hydrogenated amorphous silicon carbonitride (SiCN:H) with 39% H (modelled as Si36N22C28H54), reaction Si-H + HCl → Si-Cl + H2 of one molecule with one Si-H bond, at one 1.49 Å bond picked as typical, with the attacked Si bonded to 1 H, 2 N and 1 C, and the leaving H to 1 Si, at the transition state | r²SCAN+rVV10 (remark: the glass is a bond-switching model) | q_Bader(attacked Si): 2.84 e | Bader charge on the leaving H atom: -0.18 e | AIM charge on the chlorine atom from the reactant molecule: -0.71 e | Bader effective charge of the H atom that undergoes transfer: 0.12 e
organosilicate glass (SiCOH) with CH3/Si = 2/3 (Si27C18O45H54 model), reaction Si-CH3 + H2O → Si-OH + CH4 of one molecule with one Si-CH3 bond, saddle-point configuration for scission of one 1.84 Å bond selected as typical, 3 O and 1 C on the attacked Si, 3 H and 1 Si on the outgoing C, whose other bonds start at 110°, 111° and 111° to it | r²SCAN+rVV10 (remark: the glass is a bond-switching model) | q_Bader(attacked Si): 3.20 e | Bader charge on the leaving C atom: -0.58 e | AIM charge on the oxygen atom from the reactant molecule: -1.40 e | Bader effective charge of the H atom that undergoes transfer: 0.56 e